Computed values

DFT (LDA) gives Pt(Si) in silicon(IV) oxide [I4̄2d] (on 1 of 16 sublattice sites) a net spin magnetic moment per cell of 2 Bohr magnetons and a maximum local spin moment of 0.930 Bohr magnetons.

r2SCAN+rVV10 predicts that Mn(Ge) in chalcopyrite magnesium germanium diphosphide (on 1 of 8 sublattice sites) has a net spin magnetic moment per cell of 3 Bohr magnetons and a maximum local spin moment of 3.212 Bohr magnetons.

DFT-r2SCAN predicts that Fe(Mg) in magnesium metasilicate perovskite (on 1 of 8 sublattice sites) has a net spin magnetic moment per cell of 4 Bohr magnetons and a maximum local spin moment of 3.509 Bohr magnetons.

DFT-r2SCAN gives Mn(Ru) in C54 RuAl₂ (dopant: Mn, 25%) a net spin magnetic moment per cell of 0.975 Bohr magnetons and a maximum local spin moment of 2.086 Bohr magnetons.

HSEsol predicts that Au(W) in WV₂O₆ [P4₂/mnm] (on 1 of 4 sublattice sites) has a net spin magnetic moment per cell of 11 Bohr magnetons and a maximum local spin moment of 1.583 Bohr magnetons.

r2SCAN+rVV10 predicts that Co(Ni) in PdNiF₆ [R3̄] (on 1 of 4 sublattice sites) has a net spin magnetic moment per cell of 9 Bohr magnetons and a maximum local spin moment of 2.750 Bohr magnetons.

DD-r2SCANH predicts that As substituting for Se (next to 4 Zn) in Cd2Zn2SSe3 [P3m1] (1 in 12) (remark: doubtful: a missing or small moment may come from starting with too little spin, or none) has a net spin magnetic moment per cell of 0.000 Bohr magnetons and a maximum local spin moment of 0.000 Bohr magnetons.

LAK gives neutral V(P) (site 2 of 6) in In₃GaAl₂P₆ [Pm] (24-atom supercell) (remark: doubtful) a net spin magnetic moment per cell of 0.333 Bohr magnetons and a maximum local spin moment of 0.062 Bohr magnetons.

r2SCAN+rVV10 gives F(O) (5-fold site) in Cs₃ReO₄ [Imm2] (on 1 of 16 sublattice sites) a net spin magnetic moment per cell of 1 Bohr magnetons and a maximum local spin moment of 0.426 Bohr magnetons.

rMS-RPBEl predicts that neutral V(O) (site 1 of 7) in CaCrP₂O₇ [P1̄] (44-atom supercell) (remark: not the ground state) has a net spin magnetic moment per cell of 16 Bohr magnetons and a maximum local spin moment of 3.733 Bohr magnetons.

DFT-PBEsol gives a neutral F interstitial in Ge3Si3N8 [P-6] (28-atom cell) (remark: doubtful) a net spin magnetic moment per cell of 0.192 Bohr magnetons and a maximum local spin moment of 0.014 Bohr magnetons.

CAM-B3LYP gives neutral Bi(Se) (next to 6 Sb) in BiSb₅Se₃Te₆ [P3m1] (45-atom supercell) (remark: doubtful) a net spin magnetic moment per cell of 0.500 Bohr magnetons and a maximum local spin moment of 0.097 Bohr magnetons.

SCAN gives P(Se) in a sheet of Sn₃S₄Se₂ (dopant: P, 25%) (remark: doubtful) a net spin magnetic moment per cell of 0.333 Bohr magnetons and a maximum local spin moment of 0.092 Bohr magnetons.

TASK predicts that P(Se) (site 2 of 2) in Sn₄PtS₈Se₂ [Cm] (on 1 of 4 sublattice sites) has a net spin magnetic moment per cell of 1 Bohr magnetons and a maximum local spin moment of 0.314 Bohr magnetons.

DFT (LDA) gives Au substituting for Pd in a sheet of PdGeS3 (1 in 4) (remark: doubtful) a net spin magnetic moment per cell of 0.000 Bohr magnetons and a maximum local spin moment of 0.000 Bohr magnetons.

rev-vdW-DF2 gives neutral Se(Ga) (next to 1 Ga and 3 Se) in ordered GaSe₀.₅S₀.₅ [R3m] (28-atom supercell) a net spin magnetic moment per cell of 1.071 Bohr magnetons and a maximum local spin moment of 0.231 Bohr magnetons.

DFT-HSE06 predicts that Mn(Ru) (6-fold site) in Sc₄Ru₇Ge₆ [Im3̄m] (on 1 of 14 sublattice sites) (remark: doubtful) has a net spin magnetic moment per cell of 1.567 Bohr magnetons.

r2SCAN+rVV10 gives Fe(Mn) in L10 manganese aluminum (on 1 of 16 sublattice sites) (remark: doubtful: the k-mesh, or the interpolation on it, may be too coarse) a net spin magnetic moment per cell of 42.46 Bohr magnetons.

DFT-r2SCAN gives B(Ge) (site 1 of 2) in germanium disulphide [Fdd2] (on 1 of 12 sublattice sites) a net spin magnetic moment per cell of 1 Bohr magnetons and a maximum local spin moment of 0.180 Bohr magnetons.

DFT-HSE06 predicts that Ni(Ga) in Ga₂Se₂Te [I4₁md] (on 1 of 16 sublattice sites) has a net spin magnetic moment per cell of 1 Bohr magnetons and a maximum local spin moment of 1.379 Bohr magnetons.

r2SCAN+rVV10 predicts that Pb substituting for Al (site 1 of 2) in Ga3AlP4 [P3m1] (1 in 6) (remark: doubtful) has a net spin magnetic moment per cell of 0.125 Bohr magnetons and a maximum local spin moment of 0.015 Bohr magnetons.

DFT-r2SCAN predicts that N substituting for O (next to 1 W) in WO3 [P63/mcm] (1 in 18) has a net spin magnetic moment per cell of 1 Bohr magnetons and a maximum local spin moment of 0.603 Bohr magnetons.

LDA+U predicts that S(F) in SrMnF₆ [R3̄m] (on 1 of 24 sublattice sites) (remark: doubtful: the run may have ended in a false, metastable or unconverged electronic or spin state) has a net spin magnetic moment per cell of 13 Bohr magnetons.

DFT-r2SCAN predicts that Eu(Sr) (6-fold site) in Sr₂RuAgO₆ [R3] (on 1 of 8 sublattice sites) has a net spin magnetic moment per cell of 11 Bohr magnetons and a maximum local spin moment of 6.210 Bohr magnetons.

BEEF-vdW predicts that Au(B) in cubic boron monoarsenide (on 1 of 27 sublattice sites) (remark: doubtful) has a net spin magnetic moment per cell of 0.273 Bohr magnetons and a maximum local spin moment of 0.041 Bohr magnetons.

DFT-r2SCAN gives P(O) (site 1 of 3) in BaTiV₂O₈ [C2/m] (on 1 of 32 sublattice sites) a net spin magnetic moment per cell of 0.998 Bohr magnetons and a maximum local spin moment of 0.185 Bohr magnetons.

HISS predicts that As(Te) in Mg₂CdHgTe₄ [I4̄] (on 1 of 16 sublattice sites) (remark: doubtful) has a net spin magnetic moment per cell of 1 Bohr magnetons.

DFT-PBEsol gives H(O) (next to 1 Fe and 1 Hf) in PbFe₂HfO₆ [Amm2] (dopant: H, 5.56%) (remark: not the ground state) a net spin magnetic moment per cell of 29 Bohr magnetons and a maximum local spin moment of 3.611 Bohr magnetons.

MS1 gives Mn(Cu) in Mg₂CuInS₄ [I4̄2m] (on 1 of 4 sublattice sites) (remark: doubtful: the moment doesn't fit the electron count, so bands are partly filled on this k-mesh) a net spin magnetic moment per cell of 4.381 Bohr magnetons and a maximum local spin moment of 4.217 Bohr magnetons.

mBJ gives Rh(Si) in zinc blende Si₀.₅Ge₀.₅ [F4̄3m] (on 1 of 16 sublattice sites) a net spin magnetic moment per cell of 1 Bohr magnetons and a maximum local spin moment of 0.309 Bohr magnetons.

DFT-r2SCAN predicts that neutral V(Li) (site 1 of 2) in Li₂AgInCl₆ [R3] (30-atom supercell) has a net spin magnetic moment per cell of 0.999 Bohr magnetons and a maximum local spin moment of 0.276 Bohr magnetons.

DFT-r2SCAN gives neutral V(Se) (site 7 of 8) in Ti₂NbMoSe₈ [Cm] (24-atom supercell) a net spin magnetic moment per cell of 0.006 Bohr magnetons.